According to r2SCAN on HSE06 geometries, Zn at the Al position in α-Al$_2$O$_3$ (charge 0, spin 1/2, about C1 symmetry, nucleus: Al with 6 O at 1.85 to 1.96 Å, 1.89 Å from the atom with the most spin) (remark: the sign means little, as η is near 1) has a ²⁷Al C$_Q$ of -1.83 MHz. According to PBEsol on HSE06 geometries, interstitial N in w-AlN (charge 0, spin 1/2, about Cs symmetry, nucleus: Al with 4 N at 1.87 to 1.90 Å, 4.44 Å from the atom with the most spin, mean of 2 alike) has a ²⁷Al C$_Q$ of 2.34 MHz and a site spin magnetisation (Voronoi-cell integration) of 0.003 electrons.